Computed values

Task: estimate the DFT-LDA result for C<sub>6</sub>H<sub>9</sub>N<sub>3</sub>S<sub>2</sub> (space group P2<sub>1</sub>, no. 4) ((001) in-plane biaxial strain of +3%, no out-of-plane cell relaxation).
Answer: conduction-band effective mass 1.98 m0

Q: What does DFT (PBEsol) give for MgCu<sub>2</sub>TiTe<sub>4</sub> (space group I-4, no. 82)?
A: The formation energy from the elements is -0.34 eV atom⁻¹.

Q: What does SevenNet-l3i5 (machine-learned potential) give for TaNb<sub>6</sub>Co<sub>6</sub> (space group R-3m, no. 166) ((10-10) plane strained biaxially by +1.5%)?
A: The strain energy per atom is 5.090 meV atom⁻¹ and the direction-averaged in-plane stress σ<sub>ip</sub> (positive for tension) is 3.733 GPa.

Task: estimate the AM05+SOC result for FeGe2 (space group I4/mcm) (+1.5% shear strain between [110] and [001]).
Answer: average DOS within approximately ±0.2 eV of the Fermi level 0.519 states/eV per atom, maximum atom-resolved spin moment 1.172 μ_B and maximum magnitude of the site-projected orbital moment 0.037 μ_B
As measured, unstrained FeGe2 (I4/mcm) has an ordered moment of 1 μB (for Fe, 4.2 K, approximate).